HfNbSe4, sheet, -0.5% uniaxial strain in its plane, at right angles to a shortest lattice vector by WC -> E_strain 0.230 meV atom⁻¹, σ2D (uniaxial, tensile positive) -0.368 N/m
GeSi3 (#115), +1.2% biaxial strain in the (100) plane by GFN1-xTB (tight binding) -> E_strain 3.206 meV atom⁻¹, average in-plane stress (tensile positive) 1.868 GPa